Simulation summary

According to r2SCAN on r2SCAN+rVV10 geometries, an F atom (in C4F5; bonded to C; F-C 1.37 Å; one of 4 alike) of reacted hexafluorobutadiene (split into F (on Ir) and C4F5 (on Ir and O)) on Ir(111) slab with a p(2×2) array of O adatoms in threefold fcc positions (¼ monolayer) (at a coverage of 0.98/nm²) (remark: other products may be lower) has a ground-state QTAIM charge of F of -0.64 e, a net Bader charge of the core-ionized fluorine atom, core-hole charge included of 0.04 e, a Bader electrons gained by the adsorbate upon core-hole creation (overestimates the charge transfer) of 0.69 and a range of initial-state F 1s core-level shifts among like atoms (max − min) of 0.34 eV.
According to r2SCAN + Landauer transport, the [1-100](11-21) symmetric tilt GB (tilt axis, then GB plane) in hcp Ti (remark: this method missed its lab check; a lower structure may exist) has an area-normalized resistance of 2.25 fΩ m², an average electron reflection coefficient of 57.9 % and a Landauer conductance per unit area of 0.2572 ×10¹⁵ S/m².
According to transition-state theory on ωB97M-V//PBE0-D3(BJ), the gas-phase reaction GeH3(OEt) → GeH3(OH) + C2H4 (remark: not checked against measurements) has a common logarithm of the unimolecular rate coefficient in the high-pressure limit (s⁻¹), 200 °C of -15.5, a common logarithm of the unimolecular rate coefficient in the high-pressure limit (s⁻¹), 300 °C of -10.3 and a common logarithm of the unimolecular rate coefficient in the high-pressure limit (s⁻¹), 400 °C of -6.7.
According to HSE, the Ge(Al)–H(i) pair in wurtzite AlN in P63mc (most stable configuration of each charge state) (remark: the pair may not be bound; not checked against measurements) has a lowest principal value of the elastic dipole tensor for q = +2, EF = E_VBM (positive = expansive) of 1.0 eV, a middle eigenvalue of the elastic dipole tensor, charge state +2, EF at the valence band maximum (positive for lattice expansion) of 1.0 eV and a maximum eigenvalue of the elastic dipole tensor Pij for q = +2 and EF = E_VBM (positive = expansive) of 21.0 eV.
At the r2SCAN+rVV10 + SOC level, substitutional B on the N site (B_N) in freestanding monolayer h-BN (remark: such values missed their lab check) shows a (+1/0) level relative to the valence band maximum of -0.44 eV, a vacuum-referenced (+1/0) charge transition level of -6.48 eV, an acceptor ionization energy (0/-1) of 3.11 eV and a vacuum-referenced (0/-1) charge transition level of -2.93 eV.
At the r2SCAN ΔSCF level, the B(Si)–Ge(Si) pair in beta-Si3N4 in P63/m (charge -1, atom: N with 1 B at 1.58 Å, 1 Si at 1.71 Å and 1 Ge at 1.81 Å, 1.6 Å from the defect) (remark: such values missed their lab check) shows a ΔEB(N 1s) relative to the same site in the perfect lattice of -0.93 eV, a N 1s XPS chemical shift vs. the mean of all nitrogen sites in the defect-free crystal of -1.23 eV, an initial-state term of ΔEB(N 1s) (defective minus perfect crystal, same site) of -0.67 eV and a final-state contribution to the N 1s core-level shift relative to the same site in the perfect crystal of -0.26 eV.
At the r2SCAN+rVV10 level, a C atom (bonded to 3 H and C; one of 3 alike) of intact adsorbed GaEt3 on bare Mo(110) (coverage 0.89 per nm²) (remark: at best metastable, as a reacted form is lower) shows a shortest C–H bond length of 1.09 Å, a maximum bond distance r_max(C–H) of 1.10 Å, a C–C bond length of 1.53 Å and a vertical offset Δz from the highest non-H atom of the pre-adsorption surface of 3.5 Å.
According to PW6B95-D3(BJ)//ωB97X-D3(BJ), the gas-phase protolysis Ir(acac)(cod) + HCl → Ir(cod)Cl + Hacac (Hacac: acetylacetone (enol), acac: acetylacetonate, cod: 1,5-cyclooctadiene) (remark: the same calculation in ωB97M-V missed its lab check on activation energies; the saddle lies below the separated products) has a singlet TS enthalpy relative to isolated reactants (T = 298 K) of 35.5 kJ/mol.
At the LAK on r2SCAN geometries level, an O atom (bonded to 2 In and 1 Ga; 3.11 Å from the defect) at an O vacancy holding one H (charge -1; as H on metal; the missing O was bonded to 2 In and 1 Ga; nearest metals Ga at 1.7 Å, In at 2.3 Å, In at 2.4 Å, Ga at 3.1 Å and In at 3.2 Å) in amorphous In-Ga oxide (In:Ga = 1:1) (remark: such values missed their lab check; a learned potential made the glass; metals trap two of the electrons, and in HSE06 such forms are almost never as stable as charge +1) shows a C_Q (e²qQ/h) of ¹⁷O of 4.87 MHz.
At the HSE level, P on Y's site in YAG (Y3Al5O12) in Ia-3d (with the pure elements as reservoirs) (remark: a hybrid suits this metal reservoir poorly; not checked against measurements) shows a defect formation energy at mid-gap of 8.33 eV, a most stable charge state with the Fermi level at midgap of 0.00 e, a formation energy at the VBM for charge state +2 of 2.62 eV and a formation energy at the VBM for charge state 0 of 8.33 eV.
According to ωB97X-D3(BJ), gaseous CHFI⁻ (singlet, anion of: fluoroiodomethyl radical) has a net atomic charge of carbon in the Hirshfeld scheme of -0.30 e, a net atomic charge of hydrogen in the Hirshfeld scheme of -0.03 e, a net atomic charge of fluorine in the Hirshfeld scheme of -0.20 e and a net atomic charge of iodine in the Hirshfeld scheme of -0.48 e.
According to PBE0-D3(BJ)//ωB97X-D3(BJ), the gas-phase dissociative ionization e⁻ + BCl2(NHMe) → BCl2 + NHMe⁺ (rearranged) + 2 e⁻ (remark: not checked against measurements) has a reaction threshold energy from thermochemistry at 0 K of 11.54 eV.
According to r²SCAN, an O atom (bonded to 2 Ga and 1 Zn; 1.77 Å from the defect) at interstitial H (charge -1; as a hydroxyl; nearest metals Ga at 2.4 Å, In at 2.6 Å, In at 2.8 Å, Ga at 2.8 Å and In at 2.8 Å) in low-density a-InGaZnO4 (ρ = 5.53 g/cm³) (remark: not checked against measurements; a learned potential made the glass; the structure isn't a minimum in HSE06; metals trap two of the electrons, and in HSE06 such forms are almost never as stable as charge +1; includes a lasting rearrangement of the glass; without the cell's charged background, about 0.2 eV higher per unit of positive charge; with the core hole its sign may differ) has an initial-state ΔBE(O 1s) vs. the O mean in the defect-free film of 0.23 eV and an O 1s binding energy shift in the initial-state approximation, relative to the same atom without the defect of 0.14 eV.
According to ωB97X-D3(BJ), gaseous MnCp(OH)⁻ (quintet, anion of: (cyclopentadienyl)(hydroxo)manganese) has a min. Mn-C distance (centre to ligand) of 2.407 Å, a longest Mn(center)–C(ligand) distance of 2.690 Å, a distance between Mn and O of 1.884 Å and a Cp(centroid)–Mn–O angle of 147 degrees.
According to harmonic transition-state theory on r2SCAN+rVV10//rev-vdW-DF2, the elementary step Ti(CH3CH(CH3)O)(NH3)* → Ti(NH3)* + CH3CH(CH3)O* over N–Ti-terminated TiN(100) (remark: the same calculation in rev-vdW-DF2 missed its lab check on barriers) has a decadic logarithm of the forward rate coefficient in s⁻¹ at 200 °C of -1.5, a decadic logarithm of the forward rate coefficient in s⁻¹ at 300 °C of 1.2 and a decadic logarithm of the forward rate coefficient in s⁻¹ at 400 °C of 3.1.
According to r²SCAN, the O(i)–O(i) pair in HfZrO4 in Pc (polar orthorhombic host with alternating hafnium and zirconium (001) planes, +2 charge state, on two oxygen sites, one with 2 Hf neighbors at 2.04–2.13 Å and 1 Zr at 2.17 Å, one with 2 Zr at 2.04–2.16 Å and 1 Hf at 2.13 Å) (remark: such values missed their lab check, which had only other elements; the frozen core may make Hf's shifts 10 to 20% too large) has an initial-state Hf 4f core-level binding energy shift relative to the pristine crystal for an atom 2.3 Å from the defect center of 0.19 eV and an initial-state Hf 4f core-level binding energy shift relative to the pristine crystal for an atom 2.4 Å from the defect center of 0.34 eV.
According to harmonic transition-state theory on RPBE//rev-vdW-DF2, the dissociation step *Si(CH3)(OH) → *CH3 + *SiOH on the (110) facet of W has a decadic logarithm of the forward rate coefficient in s⁻¹ at 200 °C of 6.5, a decadic logarithm of the forward rate coefficient in s⁻¹ at 300 °C of 7.7, a decadic logarithm of the forward rate coefficient in s⁻¹ at 400 °C of 8.5 and a log10(k_rev/s⁻¹) at 300 °C, per site at unit coverages of 2.9.
At the one-shot HSE06 on r2SCAN+rVV10 orbitals and geometries level, a slab model of the orthorhombic Pca21 ZrO2 (011) surface (free-standing, 8 cation layers) (polar axis ∥ c, 1 (3 O → 2 N)/38 Å² per face) (remark: this method missed its lab check; it may have no barrier to the lower form; only metastable; the k-mesh can miss a band edge) shows an ionization energy from the bulk VBM at the positive polar surface of 6.50 eV and an ionization energy from the bulk VBM at the negative polar surface of 7.44 eV.
According to r2SCAN + SOC, NiB in Cmcm (remark: not checked against measurements) has a SF, summed over both spins of 27.9 Å⁻², a mean Fermi velocity vF of 5.70 ×10⁵ m/s and a g(EF), electronic density of states per atom at the Fermi level of 0.258 states/(eV atom).
At the harmonic transition-state theory on r2SCAN+rVV10//rev-vdW-DF2 level, the reaction SiH2Cl* → SiH2* + Cl* on Si-terminated C49-TiSi2(021) (axes a < c < b) (remark: the same calculation in rev-vdW-DF2 missed its lab check on barriers) shows a decadic logarithm of the forward rate coefficient in s⁻¹ at 200 °C of 5.8, a decadic logarithm of the forward rate coefficient in s⁻¹ at 300 °C of 6.9, a decadic logarithm of the forward rate coefficient in s⁻¹ at 400 °C of 7.7 and a log10(k_rev/s⁻¹) at 300 °C, per site at unit coverages of 3.3.
At the r2SCAN+rVV10 level, calcium-doped Hf0.5Zr0.5O2 in the polar Pca2_1 phase, Ca on 3.12% of cation sites with compensating V_O on 1.56% of O sites ((111) film, +2% epitaxial strain, one Zr16Hf15CaO63 SQS supercell) shows a V per cation of 34.43 Å3, an average polar distortion amplitude per anion, measured from the fluorite positions of 0.254 Å and an average in-plane stress (positive = tensile, negative = compressive) of 6.4 GPa.
According to r2SCAN-D4//PBE0-D3(BJ), the gas-phase reaction Al(N(CH3)2)(C2H5)2 → AlH(C2H5)2 + CH3NCH2 (remark: the same calculation in ωB97M-V missed its lab check on main-group barriers; the saddle lies below the separated products) has a ΔH‡_298 (single step) of 141.5 kJ/mol.
According to scalar-relativistic CCSD(T), a single gas-phase pair of neutral S and Ni atoms (head-on approach along the lowest potential curve found, at the stated c.m. energy) (remark: not checked against measurements; less sure, as one determinant describes the pair poorly) has an apsis of the collision at 300 eV of 0.684 Å.
At the HISS level, interstitial O in amorphous In-Ga-Zn oxide (In:Ga:Zn = 3:1:1) (at a site where it rests at charge 0 as a peroxide ion, with O bonded to In at 2.19 Å, In at 2.24 Å, and O bonded to Zn at 2.05 Å, In at 2.21 Å, In at 2.22 Å) (remark: a learned potential made the glass; not checked against measurements, and a related check on crystals missed; a single hole may be bound too weakly; one site in one model) shows a (0/-1) level's depth below the conduction band minimum of 0.67 eV, a (-1/-2) level's depth below the conduction band minimum of 1.40 eV, an acceptor ionization energy (0/-1) of 2.45 eV and a (-1/-2) level relative to the valence band maximum of 1.72 eV.